tetragonal SrAuAl3 [I4mm, tetragonal] / r2SCAN / ε2 at 0.5 eV excluding the intraband (Drude) term: 32 / ε2 at 0.75 eV excluding the intraband (Drude) term: 26 / ε2 at 1 eV excluding the intraband (Drude) term: 25 / ε2 at 1.25 eV excluding the intraband (Drude) term: 25 / ε2 at 1.5 eV excluding the intraband (Drude) term: 23 / ε2 at 2 eV excluding the intraband (Drude) term: 20